First-principles data

Q: What does HSE06 give for MgLaScO₄ [Aem2]?
A: The calculated electronic band gap is 5.03 eV.

Task: estimate the PBEsol+DMFT result for Ti₂FeIr [P4/mmm].
Answer: calculated electronic band gap 0.00 eV

Q: What does PBEsol give for ordered Ta₀.₂₅Nb₀.₇₅P [Cm]?
A: The calculated electronic band gap is 0.00 eV.

Q: What does M11 give for Mg₂Zn₄Se₅Te [Cm] (+1% isotropic strain within the (100) plane)?
A: The calculated electronic band gap is 6.96 eV.

Q: What does B3PW91 give for Cs₂TeO₂F₄ [I4/mmm] (under 3 GPa pressure)?
A: The calculated electronic band gap is 5.61 eV.

Q: What does BLYP give for Ta7In [Cmmm] (at 9 GPa)?
A: The calculated electronic band gap is 0.00 eV.

Q: What does PBEsol give for Mo5W4Al [P4/mmm] (on the lattice of Ta5W4Al)?
A: The calculated electronic band gap is 0.00 eV.

Task: estimate the rev-vdW-DF2 result for ZrCoSi [Pnma] (+2.4% isotropic strain within the (010) plane).
Answer: calculated electronic band gap 0.00 eV